Relaxed structures from a DFT study of Sn substituting for W at the (211) twin boundary in C11b WSi2

They can include metastable forms and reference structures, such as a clean host or a free molecule. Learned potentials proposed many of the starting structures, and made any amorphous part.

A periodic cell (108 Si, 1 Sn and 53 W atoms), relaxed in r2SCAN with the first 27 atoms held:
162
Lattice="9.3358 3.9674 0 -2.8725 7.9348 0 0 0 25.8618" pbc="T T T"
W 0.801 2.884 0
Si 3.208 4.11 0
Si 0.976 5.38 0
Si 8.158 5.38 0
W 2.955 6.852 0
Si -1.82 8.077 0
Si 5.362 8.077 0
Si 3.13 9.347 0
W 5.109 10.819 0
Si 2.856 1.69 1.214
Si 5.011 5.657 1.214
Si 7.165 9.625 1.214
W 5.042 3.079 1.57
W 0.015 7.047 1.57
W 7.197 7.046 1.57
Si 0.013 4.447 1.991
Si 7.195 4.447 1.991
Si 2.168 8.414 1.991
Si 0.013 4.447 23.871
Si 7.195 4.447 23.871
Si 2.168 8.414 23.871
W 5.042 3.079 24.292
W 0.015 7.047 24.292
W 7.197 7.046 24.292
Si 2.856 1.69 24.648
Si 5.011 5.657 24.648
Si 7.165 9.625 24.648
Si 0.037 1.905 2.438
Si 2.192 5.872 2.435
Si 4.349 9.841 2.433
W 4.301 7.281 2.95
W 2.146 3.312 2.956
W 6.457 11.249 2.961
Si 4.288 4.707 3.414
Si -0.739 8.676 3.42
Si 6.443 8.676 3.417
Si 4.319 2.173 3.849
Si -0.708 6.142 3.855
Si 6.473 6.142 3.853
W -0.714 3.571 4.338
W 6.465 3.57 4.335
W 1.439 7.536 4.335
Si 1.433 4.982 4.825
Si 8.617 4.985 4.832
Si 3.596 8.95 4.816
Si 3.608 6.407 5.24
Si 1.446 2.443 5.259
Si 5.76 10.379 5.259
W 3.603 3.839 5.759
W -1.418 7.811 5.782
W 5.755 7.803 5.762
Si -1.436 5.234 6.223
Si 5.75 5.236 6.22
Si 0.728 9.205 6.21
Si 5.757 2.705 6.675
Si 0.733 6.659 6.68
Si 7.905 6.669 6.684
W 2.888 8.06 7.133
W 0.714 4.098 7.153
W 7.894 4.101 7.15
Si 2.885 5.477 7.621
Si 5.028 9.463 7.639
Si 0.712 1.531 7.654
Si 2.872 2.938 8.079
Si -2.152 6.92 8.086
Si 5.038 6.912 8.09
W 5.029 4.336 8.612
W 0.024 8.331 8.593
W 7.167 8.336 8.587
Si 2.17 9.706 8.955
Si -0.009 5.763 9.057
Si 7.186 5.768 9.052
Si 2.189 7.129 9.386
Si 0.034 3.221 9.502
Si 7.213 3.229 9.481
W 0.012 0.665 9.934
W 2.183 4.625 9.915
W 4.298 8.603 9.964
Si 2.106 2.055 10.5
Si 4.284 6.046 10.52
Si 6.466 10.011 10.477
Si -0.758 7.48 10.913
Si 6.464 7.452 10.932
Si 4.296 3.553 10.964
W -0.737 4.845 11.341
W 6.489 4.858 11.338
Si -0.697 2.278 11.716
Sn 1.929 8.588 11.688
Si 1.417 5.997 11.79
Si 3.954 10.364 11.78
Si 3.254 2.552 12.863
Si -1.665 6.536 12.924
Si 5.568 6.483 12.908
W 1.278 1.102 12.952
W 3.525 5.058 12.995
W 5.736 8.991 12.975
Si 1.051 3.798 13.09
Si 8.335 3.846 13.112
Si 3.555 7.647 13.619
Si 1.391 6.267 14.137
Si 3.493 10.237 14.075
Si -0.758 2.289 14.161
W -0.777 4.864 14.531
W 6.423 4.853 14.542
W 1.378 8.843 14.534
Si 4.263 3.477 14.938
Si -0.764 7.464 14.948
Si 6.454 7.434 14.968
Si 2.083 2.069 15.386
Si 4.271 5.996 15.447
Si 6.393 9.998 15.391
W -0.026 0.648 15.896
W 2.132 4.627 15.893
W 4.278 8.574 15.87
Si -0.01 3.225 16.379
Si 7.17 3.212 16.365
Si 2.129 7.174 16.402
Si -0.037 5.762 16.814
Si 7.156 5.753 16.827
Si 2.122 9.728 16.823
W 5.007 4.352 17.298
W -0.024 8.332 17.288
W 7.151 8.334 17.294
Si 2.85 2.953 17.777
Si -2.173 6.921 17.782
Si 5.01 6.92 17.787
Si 0.689 1.524 18.218
Si 2.845 5.486 18.223
Si 5.01 9.459 18.247
W 0.693 4.097 18.707
W 7.877 4.094 18.706
W 2.857 8.066 18.705
Si 5.729 2.697 19.184
Si 0.701 6.666 19.182
Si 7.884 6.666 19.184
Si -1.455 5.236 19.645
Si 5.725 5.233 19.646
Si 0.698 9.203 19.642
W 3.577 3.836 20.104
W -1.449 7.805 20.102
W 5.733 7.802 20.107
Si 1.429 2.44 20.605
Si 3.585 6.406 20.609
Si 5.74 10.376 20.61
Si 1.418 4.982 21.035
Si 8.6 4.982 21.034
Si 3.573 8.948 21.038
W -0.729 3.569 21.526
W 6.453 3.568 21.527
W 1.426 7.536 21.524
Si 4.305 2.173 22.009
Si -0.72 6.141 22.01
Si 6.461 6.139 22.012
Si 4.277 4.707 22.445
Si -0.75 8.676 22.445
Si 6.432 8.675 22.447
W 2.136 3.311 22.909
W 4.291 7.278 22.91
W 6.446 11.247 22.909
Si 0.031 1.904 23.423
Si 2.185 5.871 23.423
Si 4.34 9.839 23.425

A periodic cell (108 Si, 1 Sn and 53 W atoms), relaxed in r2SCAN with the first 27 atoms held:
162
Lattice="9.3358 3.9674 0 -2.8725 7.9348 0 0 0 25.8618" pbc="T T T"
W 0.801 2.884 0
Si 3.208 4.11 0
Si 0.976 5.38 0
Si 8.158 5.38 0
W 2.955 6.852 0
Si -1.82 8.077 0
Si 5.362 8.077 0
Si 3.13 9.347 0
W 5.109 10.819 0
Si 2.856 1.69 1.214
Si 5.011 5.657 1.214
Si 7.165 9.625 1.214
W 5.042 3.079 1.57
W 0.015 7.047 1.57
W 7.197 7.046 1.57
Si 0.013 4.447 1.991
Si 7.195 4.447 1.991
Si 2.168 8.414 1.991
Si 0.013 4.447 23.871
Si 7.195 4.447 23.871
Si 2.168 8.414 23.871
W 5.042 3.079 24.292
W 0.015 7.047 24.292
W 7.197 7.046 24.292
Si 2.856 1.69 24.648
Si 5.011 5.657 24.648
Si 7.165 9.625 24.648
Si 0.034 1.904 2.434
Si 2.191 5.871 2.431
Si 4.345 9.84 2.434
W 2.143 3.313 2.946
W 4.298 7.281 2.948
W 6.45 11.247 2.949
Si 4.284 4.71 3.411
Si -0.745 8.675 3.412
Si 6.437 8.677 3.415
Si 4.314 2.174 3.846
Si -0.715 6.139 3.849
Si 6.468 6.141 3.852
W -0.721 3.567 4.331
W 6.462 3.57 4.332
W 1.435 7.534 4.325
Si 1.428 4.98 4.817
Si 8.609 4.983 4.827
Si 3.584 8.951 4.821
Si 1.44 2.438 5.244
Si 3.596 6.407 5.247
Si 5.75 10.377 5.254
W 3.591 3.837 5.742
W -1.439 7.802 5.746
W 5.745 7.805 5.753
Si -1.447 5.234 6.213
Si 5.738 5.237 6.216
Si 0.715 9.2 6.194
Si 5.747 2.702 6.672
Si 0.721 6.656 6.656
Si 7.897 6.67 6.681
W 0.711 4.093 7.138
W 2.866 8.063 7.135
W 7.893 4.102 7.158
Si 0.709 1.525 7.627
Si 2.863 5.488 7.629
Si 5.011 9.46 7.644
Si 2.877 2.952 8.044
Si -2.158 6.914 8.072
Si 5.02 6.92 8.068
W 0.011 8.317 8.522
W 5.015 4.367 8.559
W 7.17 8.34 8.571
Si -0.008 5.744 9.018
Si 7.157 5.77 9.042
Si 2.143 9.729 9.014
Si 0.014 3.21 9.501
Si 7.184 3.227 9.499
Si 2.169 7.176 9.46
W 0.009 0.666 9.929
W 2.157 4.603 9.946
W 4.291 8.592 9.947
Si 2.159 2.032 10.317
Si 4.254 6.021 10.451
Si 6.406 10.007 10.472
Si -0.705 7.417 10.823
Si 4.265 3.472 10.914
Si 6.399 7.466 10.906
W -0.732 4.837 11.33
W 6.385 4.855 11.328
W 1.412 8.801 11.285
Si 1.456 6.265 11.697
Si 8.428 6.282 11.717
Si 3.509 10.181 11.707
Sn 1.081 1.041 12.931
Si 3.302 2.478 12.93
Si 7.954 3.635 12.931
Si 1.131 4.05 12.932
W 3.504 5.005 12.931
Si -1.694 6.419 12.93
Si 5.436 6.523 12.931
Si 3.215 7.794 12.932
W 5.653 9.008 12.931
Si 8.427 6.281 14.144
Si 1.456 6.264 14.164
Si 3.508 10.181 14.155
W -0.733 4.837 14.531
W 6.384 4.855 14.534
W 1.411 8.801 14.576
Si 4.264 3.472 14.947
Si -0.706 7.417 15.038
Si 6.398 7.466 14.955
Si 4.254 6.021 15.411
Si 6.405 10.007 15.39
Si 2.158 2.032 15.544
W 0.009 0.666 15.934
W 2.157 4.603 15.916
W 4.291 8.592 15.915
Si 0.013 3.211 16.361
Si 7.184 3.227 16.363
Si 2.169 7.176 16.402
Si -0.008 5.744 16.843
Si 7.157 5.77 16.82
Si 2.142 9.73 16.847
W 5.015 4.367 17.303
W 0.01 8.317 17.339
W 7.169 8.34 17.291
Si 2.877 2.952 17.818
Si -2.159 6.914 17.79
Si 5.019 6.92 17.794
Si 0.708 1.525 18.235
Si 2.862 5.488 18.233
Si 5.01 9.461 18.218
W 0.711 4.094 18.724
W 7.892 4.103 18.705
W 2.865 8.063 18.726
Si 5.747 2.702 19.19
Si 0.721 6.656 19.206
Si 7.896 6.67 19.181
Si -1.447 5.234 19.649
Si 5.738 5.237 19.645
Si 0.715 9.2 19.668
W 3.59 3.837 20.119
W -1.439 7.802 20.116
W 5.744 7.805 20.108
Si 1.44 2.438 20.618
Si 3.596 6.408 20.615
Si 5.749 10.377 20.608
Si 1.428 4.98 21.044
Si 8.609 4.984 21.034
Si 3.584 8.951 21.041
W -0.721 3.567 21.532
W 6.462 3.57 21.53
W 1.435 7.535 21.537
Si 4.314 2.174 22.016
Si -0.715 6.139 22.013
Si 6.468 6.141 22.01
Si 6.437 8.677 22.447
Si 4.284 4.71 22.451
Si -0.745 8.675 22.45
W 2.143 3.313 22.916
W 4.298 7.281 22.914
W 6.45 11.248 22.913
Si 0.034 1.904 23.427
Si 2.191 5.871 23.431
Si 4.345 9.84 23.428

A periodic cell (108 Si, 1 Sn and 53 W atoms), relaxed in r2SCAN with the first 27 atoms held:
162
Lattice="9.3358 3.9674 0 -2.8725 7.9348 0 0 0 25.8618" pbc="T T T"
W 0.801 2.884 0
Si 3.208 4.11 0
Si 0.976 5.38 0
Si 8.158 5.38 0
W 2.955 6.852 0
Si -1.82 8.077 0
Si 5.362 8.077 0
Si 3.13 9.347 0
W 5.109 10.819 0
Si 2.856 1.69 1.214
Si 5.011 5.657 1.214
Si 7.165 9.625 1.214
W 5.042 3.079 1.57
W 0.015 7.047 1.57
W 7.197 7.046 1.57
Si 0.013 4.447 1.991
Si 7.195 4.447 1.991
Si 2.168 8.414 1.991
Si 0.013 4.447 23.871
Si 7.195 4.447 23.871
Si 2.168 8.414 23.871
W 5.042 3.079 24.292
W 0.015 7.047 24.292
W 7.197 7.046 24.292
Si 2.856 1.69 24.648
Si 5.011 5.657 24.648
Si 7.165 9.625 24.648
Si 0.035 1.904 2.437
Si 2.19 5.869 2.428
Si 4.345 9.837 2.435
W 2.139 3.308 2.956
W 4.295 7.277 2.958
W 6.451 11.244 2.961
Si 4.285 4.704 3.406
Si -0.745 8.671 3.413
Si 6.437 8.672 3.42
Si 4.318 2.167 3.842
Si -0.715 6.139 3.852
Si 6.47 6.139 3.853
W 6.462 3.565 4.339
W 1.433 7.532 4.339
W -0.714 3.569 4.362
Si 1.436 4.98 4.818
Si 8.608 4.974 4.832
Si 3.583 8.944 4.832
Si 1.448 2.43 5.248
Si 3.599 6.404 5.251
Si 5.743 10.371 5.256
W 3.603 3.823 5.744
W -1.44 7.801 5.768
W 5.739 7.799 5.765
Si -1.453 5.234 6.217
Si 5.74 5.228 6.212
Si 0.718 9.185 6.211
Si 5.75 2.683 6.683
Si 0.72 6.654 6.684
Si 7.888 6.654 6.685
W 0.719 4.091 7.167
W 7.87 4.089 7.172
W 2.867 8.033 7.176
Si 0.718 1.521 7.649
Si 2.894 5.461 7.577
Si 5.01 9.451 7.653
Si 2.907 2.935 8.014
Si -2.175 6.922 8.077
Si 5.03 6.899 8.087
W 5.03 4.347 8.605
W 0.023 8.319 8.589
W 7.162 8.329 8.565
Si -0.113 5.764 8.998
Si 7.17 5.745 9.063
Si 2.17 9.732 9.067
Si -0.121 3.187 9.432
Si 7.243 3.206 9.531
Si 2.205 7.245 9.54
W 0.038 0.666 9.949
W 4.349 8.569 9.96
Sn 2.093 4.553 10.291
Si 2.147 1.909 10.544
Si 6.444 9.996 10.492
Si 4.432 6.042 10.553
Si -0.71 7.421 10.948
Si 6.497 7.452 10.944
Si 4.55 3.449 11.029
W -0.732 4.856 11.342
W 6.551 4.852 11.379
W 1.46 8.846 11.361
Si -0.627 2.303 11.743
Si 3.706 10.175 11.772
Si 1.391 6.399 11.998
Si 3.341 2.588 12.922
W 3.583 5.082 12.936
Si 5.56 6.527 12.941
W 5.71 9.011 12.939
W 1.366 1.101 12.954
Si 8.316 3.823 13.032
Si -1.676 6.542 12.954
Si 3.324 7.803 13.12
Si 1.118 3.84 13.158
Si 3.56 10.243 14.149
Si -0.745 2.292 14.152
Si 1.356 6.299 14.225
W -0.782 4.862 14.54
W 6.441 4.864 14.536
W 1.385 8.854 14.546
Si 4.289 3.496 14.944
Si -0.757 7.473 14.971
Si 6.44 7.458 14.966
Si 2.104 2.079 15.403
Si 4.254 6.034 15.379
Si 6.403 10.009 15.401
W -0.01 0.664 15.898
W 2.137 4.627 15.883
W 4.295 8.594 15.878
Si -0.004 3.23 16.381
Si 7.185 3.231 16.375
Si 2.159 7.209 16.387
Si -0.029 5.77 16.827
Si 7.158 5.768 16.82
Si 2.131 9.745 16.817
W 5.009 4.376 17.294
W -0.017 8.343 17.304
W 7.159 8.341 17.298
Si 2.861 2.963 17.784
Si -2.169 6.928 17.788
Si 5.014 6.928 17.782
Si 0.698 1.533 18.219
Si 2.853 5.499 18.217
Si 5.005 9.466 18.218
W 0.703 4.107 18.708
W 7.882 4.105 18.709
W 2.859 8.075 18.709
Si 5.735 2.708 19.18
Si 0.708 6.675 19.183
Si 7.888 6.674 19.182
Si -1.453 5.243 19.645
Si 5.729 5.243 19.643
Si 0.702 9.212 19.646
W 3.582 3.844 20.105
W -1.447 7.81 20.108
W 5.736 7.81 20.106
Si 1.434 2.446 20.606
Si 3.588 6.414 20.605
Si 5.742 10.38 20.606
Si 1.422 4.988 21.034
Si 8.603 4.988 21.034
Si 3.577 8.956 21.034
W -0.726 3.574 21.526
W 6.456 3.574 21.526
W 1.428 7.541 21.526
Si 4.309 2.177 22.009
Si -0.719 6.145 22.009
Si 6.463 6.144 22.008
Si 4.279 4.712 22.445
Si -0.748 8.68 22.446
Si 6.433 8.679 22.445
W 2.139 3.315 22.91
W 4.293 7.282 22.91
W 6.447 11.25 22.91
Si 0.032 1.906 23.422
Si 2.186 5.873 23.422
Si 4.34 9.841 23.422

A slab (108 Si, 1 Sn and 53 W atoms), relaxed in r2SCAN with the first 27 atoms held:
162
Lattice="9.3358 3.9674 0 -2.8725 7.9348 0 0 0 38.05" pbc="T T F"
Si 0.029 4.459 16.328
Si 7.211 4.459 16.328
Si 2.183 8.426 16.328
W 5.057 3.091 16.752
W 0.03 7.058 16.752
W 7.212 7.058 16.752
Si 2.868 1.698 17.099
Si 5.023 5.665 17.099
Si 7.177 9.633 17.099
W 0.805 2.892 18.322
Si 3.208 4.113 18.301
Si 0.98 5.388 18.327
Si 8.161 5.387 18.327
W 2.959 6.859 18.322
Si -1.819 8.081 18.301
Si 5.363 8.081 18.301
Si 3.134 9.355 18.327
W 5.113 10.826 18.322
Si 2.838 1.694 19.545
Si 4.993 5.662 19.545
Si 7.147 9.629 19.545
W 5.024 3.082 19.888
W -0.003 7.05 19.888
W 7.179 7.05 19.888
Si 0.002 4.45 20.311
Si 7.183 4.449 20.311
Si 2.156 8.417 20.311
Si 1.235 6.332 6.495
Si 8.416 6.332 6.495
Si 3.39 10.3 6.495
W -0.725 4.819 7.057
W 6.456 4.819 7.057
W 1.429 8.787 7.057
Si 4.274 3.494 7.414
Si -0.753 7.462 7.414
Si 6.428 7.462 7.414
Si 2.178 2.005 7.846
Si 4.332 5.972 7.846
Si 6.487 9.94 7.846
W 0.004 0.66 8.361
W 2.158 4.627 8.361
W 4.313 8.595 8.361
Si 0.028 3.202 8.73
Si 7.209 3.202 8.73
Si 2.182 7.17 8.73
Si 0.004 5.776 9.274
Si 7.186 5.776 9.274
Si 2.159 9.743 9.274
W 5.041 4.364 9.784
W 0.014 8.332 9.784
W 7.196 8.332 9.784
Si 2.884 2.96 10.198
Si -2.143 6.927 10.198
Si 5.039 6.927 10.198
Si 0.731 1.537 10.645
Si 2.886 5.504 10.645
Si 5.04 9.472 10.645
W 0.737 4.106 11.155
W 7.919 4.106 11.155
W 2.892 8.074 11.155
Si 5.769 2.704 11.622
Si 0.742 6.672 11.621
Si 7.923 6.672 11.621
Si -1.421 5.253 12.089
Si 5.761 5.253 12.089
Si 0.734 9.22 12.089
W 3.608 3.849 12.567
W -1.419 7.816 12.567
W 5.763 7.816 12.567
Si 1.462 2.45 13.047
Si 3.616 6.418 13.047
Si 5.771 10.385 13.047
Si 1.448 4.995 13.471
Si 8.629 4.995 13.471
Si 3.602 8.962 13.471
W -0.699 3.582 13.981
W 6.483 3.582 13.981
W 1.456 7.549 13.981
Si 4.332 2.186 14.457
Si -0.694 6.153 14.457
Si 6.487 6.153 14.457
Si 4.301 4.723 14.888
Si -0.726 8.69 14.888
Si 6.455 8.69 14.888
W 2.158 3.325 15.372
W 4.313 7.293 15.372
W 6.467 11.26 15.372
Si 0.05 1.916 15.87
Si 2.204 5.883 15.87
Si 4.358 9.851 15.87
Si 0.023 1.909 20.769
Si 2.177 5.876 20.767
Si 4.331 9.844 20.768
W 2.13 3.317 21.281
W 4.284 7.284 21.281
W 6.438 11.251 21.281
Si 6.425 8.68 21.749
Si 4.271 4.711 21.751
Si -0.756 8.679 21.75
Si 4.303 2.175 22.184
Si -0.725 6.143 22.184
Si 6.457 6.143 22.182
W -0.732 3.571 22.658
W 6.45 3.571 22.658
W 1.423 7.539 22.659
Si 1.417 4.988 23.163
Si 8.597 4.988 23.167
Si 3.57 8.954 23.165
Si 1.433 2.444 23.588
Si 3.586 6.409 23.588
Si 5.739 10.379 23.591
W 3.581 3.839 24.091
W -1.449 7.807 24.082
W 5.734 7.807 24.086
Si -1.453 5.239 24.557
Si 5.734 5.238 24.553
Si 0.701 9.202 24.565
Si 5.734 2.697 25.025
Si 0.704 6.669 25.027
Si 7.885 6.667 25.024
W 0.701 4.105 25.479
W 7.885 4.101 25.489
W 2.863 8.063 25.479
Si 0.716 1.537 25.958
Si 2.857 5.498 25.965
Si 5.014 9.467 25.96
Si 2.852 2.945 26.446
Si -2.159 6.919 26.429
Si 5.012 6.92 26.43
W 5.013 4.352 26.894
W -0.007 8.319 26.891
W 7.158 8.323 26.894
Si -0.035 5.763 27.41
Si 7.153 5.757 27.405
Si 2.136 9.707 27.389
Si -0.016 3.208 27.823
Si 7.157 3.203 27.867
Si 2.132 7.167 27.857
W -0.024 0.647 28.251
W 2.132 4.593 28.293
W 4.283 8.574 28.289
Si 4.305 6.024 28.797
Si 6.444 9.988 28.771
Si 2.096 2.034 28.86
Si 4.249 3.469 29.179
Si 6.447 7.424 29.32
Si -0.757 7.441 29.356
W -0.739 4.887 29.678
W 6.486 4.872 29.709
W 1.418 8.831 29.678
Si -0.753 2.288 30.089
Si 1.433 6.245 30.221
Si 3.683 10.223 30.29
Si 8.681 3.725 30.616
Si 1.409 3.807 30.729
Si 3.564 7.685 30.662
W 3.577 5.09 30.986
W 5.756 9.051 31.014
Si 4.475 2.82 31.475
Si 5.532 6.611 31.621
Si -1.496 6.341 31.685
Sn 2.212 1.023 31.85

A slab (108 Si, 1 Sn and 53 W atoms), relaxed in r2SCAN with the first 27 atoms held:
162
Lattice="9.3358 3.9674 0 -2.8725 7.9348 0 0 0 38.05" pbc="T T F"
Si 0.029 4.459 16.328
Si 7.211 4.459 16.328
Si 2.183 8.426 16.328
W 5.057 3.091 16.752
W 0.03 7.058 16.752
W 7.212 7.058 16.752
Si 2.868 1.698 17.099
Si 5.023 5.665 17.099
Si 7.177 9.633 17.099
W 0.805 2.892 18.322
Si 3.208 4.113 18.301
Si 0.98 5.388 18.327
Si 8.161 5.387 18.327
W 2.959 6.859 18.322
Si -1.819 8.081 18.301
Si 5.363 8.081 18.301
Si 3.134 9.355 18.327
W 5.113 10.826 18.322
Si 2.838 1.694 19.545
Si 4.993 5.662 19.545
Si 7.147 9.629 19.545
W 5.024 3.082 19.888
W -0.003 7.05 19.888
W 7.179 7.05 19.888
Si 0.002 4.45 20.311
Si 7.183 4.449 20.311
Si 2.156 8.417 20.311
Si 1.257 6.213 6.46
Si 8.401 6.308 6.484
Si 3.796 10.287 6.628
W -0.717 4.806 7.073
W 6.465 4.785 7.054
Si 4.285 3.526 7.417
Si 6.443 7.458 7.403
Si -0.701 7.409 7.469
Si 4.339 5.981 7.838
Si 6.517 9.949 7.822
Si 2.189 2.056 7.956
W 2.133 4.659 8.346
W 0.066 0.664 8.357
W 4.33 8.597 8.381
Si 2.124 7.261 8.554
Si 0.015 3.2 8.751
Si 7.221 3.237 8.824
Si 2.134 9.716 9.157
Si 0.014 5.767 9.293
Si 7.194 5.764 9.262
W 5.033 4.354 9.769
W 0.021 8.334 9.778
W 7.182 8.316 9.776
Si 2.888 2.968 10.234
Si -2.146 6.918 10.201
Si 5.034 6.912 10.214
Si 2.867 5.535 10.617
Si 0.733 1.539 10.653
Si 5.032 9.465 10.663
W 0.731 4.106 11.161
W 7.918 4.107 11.163
W 2.901 8.076 11.17
Si 5.76 2.698 11.599
Si 0.755 6.677 11.625
Si 7.922 6.668 11.63
Si -1.421 5.248 12.092
Si 5.757 5.248 12.093
Si 0.749 9.223 12.084
W 3.606 3.855 12.566
W -1.412 7.816 12.555
W 5.773 7.812 12.572
Si 3.615 6.422 13.042
Si 1.466 2.451 13.053
Si 5.774 10.384 13.051
Si 1.45 4.997 13.474
Si 8.632 4.994 13.479
Si 3.601 8.96 13.462
W -0.695 3.58 13.984
W 6.484 3.58 13.98
W 1.452 7.548 13.988
Si 4.334 2.188 14.456
Si -0.692 6.153 14.456
Si 6.488 6.153 14.458
Si 4.302 4.723 14.89
Si -0.723 8.69 14.887
Si 6.455 8.688 14.891
W 2.16 3.326 15.373
W 4.313 7.294 15.371
W 6.469 11.26 15.372
Si 0.052 1.917 15.873
Si 2.204 5.885 15.87
Si 4.358 9.851 15.87
Si 0.023 1.909 20.769
Si 2.177 5.877 20.77
Si 4.332 9.844 20.77
W 2.13 3.316 21.281
W 4.285 7.284 21.281
W 6.439 11.251 21.281
Si 4.271 4.712 21.751
Si -0.756 8.679 21.752
Si 6.426 8.68 21.75
Si 4.303 2.175 22.184
Si -0.724 6.143 22.185
Si 6.457 6.143 22.184
W -0.732 3.572 22.657
W 6.449 3.571 22.657
W 1.423 7.538 22.659
Si 1.415 4.988 23.168
Si 8.598 4.989 23.165
Si 3.57 8.955 23.167
Si 1.432 2.443 23.59
Si 3.586 6.41 23.589
Si 5.741 10.378 23.59
W 3.58 3.841 24.088
W -1.446 7.808 24.089
W 5.735 7.808 24.087
Si -1.452 5.239 24.564
Si 5.731 5.24 24.559
Si 0.702 9.205 24.562
Si 5.732 2.697 25.026
Si 0.704 6.664 25.03
Si 7.887 6.668 25.028
W 0.702 4.099 25.48
W 7.882 4.1 25.475
W 2.857 8.067 25.481
Si 0.705 1.535 25.963
Si 2.86 5.501 25.961
Si 5.016 9.466 25.963
Si 2.861 2.948 26.435
Si -2.166 6.919 26.439
Si 5.019 6.926 26.434
W 5.012 4.355 26.895
W -0.011 8.317 26.901
W 7.168 8.325 26.902
Si -0.025 5.751 27.414
Si 7.163 5.766 27.401
Si 2.129 9.716 27.406
Si 7.168 3.219 27.827
Si -0.02 3.213 27.866
Si 2.13 7.168 27.856
W -0.016 0.649 28.264
W 2.143 4.605 28.27
W 4.276 8.584 28.281
Si 2.131 2.046 28.796
Si 4.291 6.016 28.765
Si 6.426 9.994 28.803
Si 4.307 3.44 29.3
Si -0.723 7.424 29.338
Si 6.457 7.439 29.354
W -0.745 4.882 29.703
W 6.443 4.89 29.66
W 1.422 8.838 29.706
Si 3.602 10.265 30.147
Si -0.737 2.26 30.201
Si 1.428 6.192 30.219
Si 8.54 3.764 30.648
Si 3.509 7.607 30.61
Si 1.375 3.741 30.654
W 1.373 1.107 31.004
W 3.575 5.049 30.985
W 5.638 9.063 31.029
Si 3.386 2.546 31.6
Si -1.695 6.579 31.577
Si 5.53 6.564 31.562
Sn 2.86 9.314 32.596

A slab (108 Si and 54 W atoms), relaxed in r2SCAN with the first 27 atoms held:
162
Lattice="9.3358 3.9674 0 -2.8725 7.9348 0 0 0 38.05" pbc="T T F"
Si 0.029 4.459 16.328
Si 7.211 4.459 16.328
Si 2.183 8.426 16.328
W 5.057 3.091 16.752
W 0.03 7.058 16.752
W 7.212 7.058 16.752
Si 2.868 1.698 17.099
Si 5.023 5.665 17.099
Si 7.177 9.633 17.099
W 0.805 2.892 18.322
Si 3.208 4.113 18.301
Si 0.98 5.388 18.327
Si 8.161 5.387 18.327
W 2.959 6.859 18.322
Si -1.819 8.081 18.301
Si 5.363 8.081 18.301
Si 3.134 9.355 18.327
W 5.113 10.826 18.322
Si 2.838 1.694 19.545
Si 4.993 5.662 19.545
Si 7.147 9.629 19.545
W 5.024 3.082 19.888
W -0.003 7.05 19.888
W 7.179 7.05 19.888
Si 0.002 4.45 20.311
Si 7.183 4.449 20.311
Si 2.156 8.417 20.311
Si 1.257 6.212 6.46
Si 8.401 6.308 6.484
Si 3.794 10.286 6.628
W -0.718 4.806 7.073
W 6.464 4.785 7.054
Si 4.284 3.526 7.417
Si 6.443 7.458 7.403
Si -0.702 7.407 7.47
Si 4.338 5.981 7.838
Si 6.516 9.948 7.823
Si 2.189 2.056 7.957
W 2.132 4.659 8.347
W 0.066 0.664 8.357
W 4.33 8.596 8.381
Si 2.123 7.26 8.552
Si 0.015 3.199 8.751
Si 7.221 3.236 8.824
Si 2.134 9.715 9.158
Si 0.013 5.766 9.293
Si 7.194 5.764 9.262
W 5.032 4.353 9.769
W 0.02 8.334 9.778
W 7.181 8.316 9.776
Si 2.887 2.968 10.234
Si -2.146 6.917 10.201
Si 5.033 6.911 10.214
Si 2.867 5.534 10.617
Si 0.732 1.539 10.653
Si 5.031 9.464 10.663
W 0.731 4.106 11.161
W 7.918 4.107 11.163
W 2.9 8.076 11.17
Si 5.759 2.697 11.6
Si 0.755 6.676 11.625
Si 7.921 6.668 11.63
Si -1.422 5.248 12.092
Si 5.756 5.248 12.093
Si 0.748 9.223 12.084
W 3.605 3.855 12.566
W -1.412 7.816 12.555
W 5.773 7.811 12.572
Si 3.614 6.422 13.042
Si 1.465 2.451 13.053
Si 5.774 10.384 13.051
Si 1.449 4.997 13.474
Si 8.632 4.993 13.479
Si 3.6 8.96 13.462
W -0.695 3.58 13.984
W 6.483 3.579 13.98
W 1.452 7.548 13.988
Si 4.333 2.188 14.456
Si -0.692 6.153 14.456
Si 6.488 6.152 14.457
Si 4.302 4.723 14.89
Si -0.723 8.689 14.887
Si 6.455 8.688 14.891
W 2.16 3.326 15.373
W 4.313 7.293 15.371
W 6.469 11.26 15.372
Si 0.052 1.916 15.873
Si 2.204 5.885 15.87
Si 4.358 9.85 15.87
Si 0.024 1.909 20.768
Si 2.177 5.877 20.77
Si 4.332 9.844 20.77
W 2.13 3.317 21.281
W 4.285 7.284 21.28
W 6.439 11.252 21.281
Si 4.271 4.712 21.75
Si -0.755 8.679 21.751
Si 6.426 8.68 21.75
Si 4.302 2.175 22.184
Si -0.724 6.143 22.185
Si 6.457 6.144 22.185
W -0.731 3.573 22.658
W 6.45 3.571 22.657
W 1.422 7.538 22.658
Si 1.416 4.988 23.169
Si 8.599 4.99 23.163
Si 3.571 8.955 23.167
Si 1.432 2.443 23.591
Si 3.586 6.41 23.59
Si 5.741 10.377 23.59
W 3.581 3.84 24.087
W -1.447 7.806 24.088
W 5.735 7.809 24.086
Si -1.452 5.239 24.566
Si 5.731 5.241 24.557
Si 0.703 9.204 24.56
Si 5.733 2.698 25.02
Si 0.704 6.663 25.03
Si 7.887 6.671 25.03
W 0.707 4.098 25.483
W 7.885 4.102 25.471
W 2.854 8.065 25.48
Si 0.707 1.534 25.966
Si 2.86 5.5 25.967
Si 5.015 9.462 25.972
Si 2.86 2.947 26.433
Si -2.163 6.918 26.443
Si 5.02 6.923 26.428
W 5.014 4.363 26.891
W -0.012 8.316 26.894
W 7.172 8.325 26.904
Si -0.024 5.752 27.417
Si 7.166 5.771 27.401
Si 2.134 9.717 27.388
Si 7.187 3.228 27.798
Si -0.016 3.209 27.866
Si 2.141 7.169 27.859
W -0.017 0.65 28.272
W 2.139 4.604 28.288
W 4.29 8.586 28.284
Si 2.133 2.035 28.803
Si 4.28 6.035 28.794
Si 6.426 9.998 28.825
Si 4.27 3.458 29.271
Si -0.721 7.42 29.332
Si 6.454 7.443 29.334
W -0.742 4.875 29.699
W 6.446 4.886 29.669
W 1.417 8.839 29.681
Si 3.535 10.314 30.001
Si -0.719 2.266 30.221
Si 1.415 6.179 30.215
Si 1.418 3.704 30.686
Si 8.54 3.771 30.687
Si 3.384 7.562 30.855
W 1.392 1.086 31.022
W 3.598 5.037 31.009
W 5.556 9.055 31.108
Si 5.599 6.548 31.514
Si 3.546 2.472 31.591
Si -1.708 6.538 31.578
W 3.276 9.549 32.169
